First-principles data

vdW-DF-cx predicts that ZnGeSb2 (P-4m2) (remark: doubtful) has an average Fermi velocity of 5.243 10⁵ m/s.